DFT results

When Sc2InSbO6 in R3 is calculated with DFT-r2SCAN, the formation energy per atom is -2.64 eV per atom.

We ran TM on CrPd2Rh in P4/mmm and found that its net magnetic moment μ is 0.55 μ_B/atom.

When Sc5Al3 in I4/mcm is calculated with PET-OMat-S (machine-learned potential) (remark: without LO-TO splitting), the highest Γ-point phonon frequency is 373 1/cm.

When Sc2FeAl4Sn2 in I4/mmm is calculated with vdW-DF-cx, the D(E) averaged from about 0.2 eV below to about 0.2 eV above EF is 0.343 states/eV per atom.

We ran MACE-MPA-0 (machine-learned potential) on Hf5RhIr4 in P4/mmm and found that its bulk modulus B is 164 GPa.

When In3PAsSb in Pm (-3.6% uniaxial strain along [100], other dimensions held) is calculated with DFT-HSE06, the calculated bandgap energy is 0.40 eV.

When MgTa2S4 in Imm2 (at 4 GPa) is calculated with TPSSh, the calculated bandgap energy is 0.61 eV.

We ran mBJ on BiSF in P3m1 and found that its conduction-band effective mass is 0.44 m0.

When Ta4RhAl in I422 is calculated with DFT-PBEsol, the wavenumber of the lowest-lying optical phonon at the Brillouin zone centre (negative if imaginary) is 66.57 1/cm.

We ran DFT (LDA) on FeRh3Ni3 in I4mm and found that its net magnetic moment μ is 0.47 μ_B/atom.

When Ca2LuRuO6 in P4/mmm is calculated with PBEsol+DMFT, the largest long-lived d-shell local moment in the paramagnetic state is 2.235 μ_B and the largest unscreened (instantaneous) d-shell local moment is 2.579 μ_B.

We ran DFT-r2SCAN on Ti2V2C3 in R3m and found that its unit-cell parameter a is 3.010 Å, its lattice constant c is 28.48 Å, its ρ is 5.209 g/cm^3, its mean distance to the closest neighbouring atom is 2.052 Å, its shortest bond length from Ti to its first coordination sphere is 2.068 Å and its maximum distance from Ti to its first-shell neighbors is 2.246 Å.

We ran PBEsol+DMFT on Co2Ag2Ir3 in Cm (-1.6% biaxial strain in the (001) plane) and found that its largest long-lived d-shell local moment in the paramagnetic state is 0.914 μ_B, its largest unscreened (instantaneous) d-shell local moment is 1.661 μ_B and its quasiparticle mass renormalization is 1.738.

We ran DFT (LDA) on SrSb2O4 in R-3m (remark: doubtful: the cell is unstable against strain in DFT) and found that its elastic constant C11 is 123.5 GPa, its elastic constant C12 is 110.7 GPa, its elastic constant C13 is 31.61 GPa, its elastic constant C33 is 67.16 GPa and its elastic constant C44 is -7.27 GPa.

When Ti4CoGa3 in P4/mmm is calculated with DFT-HSE06, the formation energy per atom is -0.40 eV per atom.

When Fe6CoSi7 in P4/mmm is calculated with PET-OMat-S (machine-learned potential), the formation energy per atom is -0.48 eV per atom.

We ran DFT-PBEsol on BiSb3Te6 in C2/m (C2/m order with 37% unlike pairs) and found that its average volume per atom is 31.0 A^3/atom.

When MgMnTeO6 in P312 (at 8 GPa) is calculated with DFT (LDA) (remark: not the ground state), the net magnetic moment μ is 0.33 μ_B/atom.

We ran PET-OMat-S (machine-learned potential) on Fe3Ir in P4/mmm (+3.6% biaxial strain in the (001) plane) and found that its energy difference ΔE with respect to the unstrained lattice is 23.49 meV/atom and its ⟨σ∥⟩ (tension positive) is 7.871 GPa.

When Ag7Cu3 in C2/m is calculated with EAM (force field) (remark: without LO-TO splitting), the highest Γ-point phonon frequency is 222 1/cm.

When IrNiAg3Ru2 in Cm is calculated with DFT-PBEsol, the formation energy per atom is 0.48 eV per atom.

We ran MACE-MPA-0 (machine-learned potential) on WCu7 in Fm-3m and found that its formation energy per atom is 0.29 eV per atom.

When CoSn in Pm-3m (on the lattice of CoAl) is calculated with DFT-r2SCAN, the mean distance to the closest neighbouring atom is 2.445 Å and the average nearest-neighbor distance at the 8-coordinate Sn site is 2.445 Å.

When SrPS4 in P-1 is calculated with DD-PBE0, the calculated Eg^dir is 3.704 eV.